DFT results

| compound | case | functional | remark | result |
|---|---|---|---|---|
| amorphous multicomponent oxide with In, Ga and Zn cations in a mole ratio of 2:1:2 | O atom (bonded to 1 In, 1 Ga and 2 Zn; to 1 In, 1 Ga and 1 Zn without the defect; 3.08 Å from the defect) at an O vacancy holding two H (charge 0; as two H on metals; the missing O was bonded to 2 In, 1 Ga and 1 Zn; nearest metals Zn at 1.9 Å, In at 2.2 Å, Ga at 2.3 Å, In at 2.6 Å and Zn at 3.1 Å) | LAK on r2SCAN geometries | such values missed their lab check; a learned potential made the glass; includes a lasting rearrangement of the glass | oxygen-17 quadrupolar coupling C_Q 3.18 MHz |
| In<sub>2</sub>O<sub>3</sub> in the amorphous phase | O atom (bonded to 4 In at 2.06 to 2.45 Å) (the higher in coupling of 2 such), defect-free, quenched sample 2 | r2SCAN | such values missed their lab check; a learned potential made the glass | oxygen-17 quadrupolar coupling C_Q 2.95 MHz; asymmetry parameter of the nuclear quadrupole interaction 0.64 |
| amorphous oxide of Ga and Zn in the atomic ratio 5:1 | O atom (bonded to 3 Ga; 3.91 Å from the defect) at interstitial H (charge +1; as a hydroxyl; nearest metals Ga at 2.4 Å, Zn at 2.4 Å, Ga at 2.6 Å, Ga at 3.1 Å and Ga at 3.2 Å) | HSE06 on r2SCAN geometries | such values missed their lab check; a learned potential made the glass | oxygen-17 quadrupolar coupling C_Q 6.18 MHz |
| amorphous multicomponent oxide with In, Ga and Zn cations in a mole ratio of 2:2:1 | O atom (bonded to 3 In and 1 Ga; 2.94 Å from the defect) at interstitial H (charge -1; as H on metal; nearest metals Ga at 1.6 Å, In at 1.9 Å, Ga at 2.7 Å, Zn at 3.1 Å and Ga at 3.2 Å) | HSE06 on r2SCAN geometries | such values missed their lab check; a learned potential made the glass; usually not the lowest form at this charge; the sign means little, as η is near 1 | oxygen-17 quadrupolar coupling C_Q 3.13 MHz |
| amorphous multicomponent oxide with In, Ga and Zn cations in a mole ratio of 4:1:1 | O atom (bonded to 4 In; 2.84 Å from the defect) at interstitial H (charge -1; as H on metal; nearest metals In at 1.9 Å, In at 2.1 Å, In at 2.9 Å, In at 3.0 Å and Zn at 3.4 Å) | HSE06 on r2SCAN geometries | such values missed their lab check; a learned potential made the glass; usually not the lowest form at this charge | oxygen-17 quadrupolar coupling C_Q -1.08 MHz |
| amorphous multicomponent oxide with In, Ga and Zn cations in a mole ratio of 1:3:6 | O atom (bonded to 1 In, 1 Ga and 2 Zn; 2.97 Å from the defect) at interstitial H (charge -1; as H on metal; nearest metals Zn at 1.7 Å, In at 1.9 Å, Zn at 2.8 Å, Zn at 2.9 Å and Zn at 3.2 Å) | LAK on r2SCAN geometries | such values missed their lab check; a learned potential made the glass; usually not the lowest form at this charge | oxygen-17 quadrupolar coupling C_Q -1.99 MHz |
| amorphous InGaZnO<sub>4</sub> quenched at 270 K/ps | O atom (bonded to 1 Ga and 3 Zn; 3.89 Å from the defect) at an O vacancy holding two H (charge +2; as one H on metal and a hydroxyl; the missing O was bonded to 2 In and 2 Ga; nearest metals Ga at 1.8 Å, In at 2.0 Å, Ga at 2.4 Å, In at 2.6 Å and In at 3.7 Å) | LAK on r2SCAN geometries | such values missed their lab check; a learned potential made the glass | oxygen-17 quadrupolar coupling C_Q 2.51 MHz |
| amorphous In-Ga-Zn oxide (In:Ga:Zn = 5:1:6) | O atom (bonded to 2 In and 2 Zn; 3.17 Å from the defect) at interstitial H (charge -1; as H on metal; nearest metals Zn at 1.7 Å, Zn at 1.7 Å, Ga at 2.8 Å, Zn at 3.0 Å and In at 3.1 Å) | r2SCAN | such values missed their lab check; a learned potential made the glass; usually not the lowest form at this charge; the sign means little, as η is near 1 | oxygen-17 quadrupolar coupling C_Q 2.32 MHz; asymmetry parameter of the nuclear quadrupole interaction 0.93 |
| amorphous multicomponent oxide with In, Ga and Zn cations in a mole ratio of 2:1:1 | O atom (bonded to 3 In and 1 Ga; 3.17 Å from the defect) at interstitial H (charge -1; as H on metal; nearest metals In at 1.7 Å, In at 2.1 Å, Zn at 2.5 Å, In at 3.2 Å and In at 3.4 Å) | HSE06 on r2SCAN geometries | such values missed their lab check; a learned potential made the glass; usually not the lowest form at this charge; includes a lasting rearrangement of the glass | oxygen-17 quadrupolar coupling C_Q 3.16 MHz |
| Ga<sub>2</sub>O<sub>3</sub> in the amorphous phase | O atom (bonded to 3 Ga; 1.74 Å from the defect) at an O vacancy holding two H (charge +2; as one H on metal and a hydroxyl; the missing O was bonded to 3 Ga; nearest metals Ga at 1.8 Å, Ga at 1.9 Å, Ga at 2.4 Å, Ga at 3.1 Å and Ga at 3.5 Å) | LAK on r2SCAN geometries | such values missed their lab check; a learned potential made the glass | oxygen-17 quadrupolar coupling C_Q 5.12 MHz |
| amorphous multicomponent oxide with In, Ga and Zn cations in a mole ratio of 10:1:1 | O atom (neighbours In at 2.06 Å (which has 5 O), In at 2.11 Å (5 O), In at 2.11 Å (6 O); 2.98 Å from the defect) at an O vacancy holding one H (charge +1; as H on metal; the missing O was bonded to 4 In; nearest metals In at 2.1 Å, In at 2.2 Å, In at 2.3 Å, In at 2.6 Å and In at 3.5 Å) | HSE06 on r2SCAN geometries | such values missed their lab check; a learned potential made the glass | oxygen-17 quadrupolar coupling C_Q 5.72 MHz; asymmetry parameter of the nuclear quadrupole interaction 0.64 |
| amorphous In-Ga-Zn oxide (In:Ga:Zn = 5:1:3) | O atom (bonded to 3 In at 2.02 to 2.15 Å), defect-free, quenched sample 3 | LAK on r2SCAN geometries | such values missed their lab check; a learned potential made the glass | oxygen-17 quadrupolar coupling C_Q 4.29 MHz |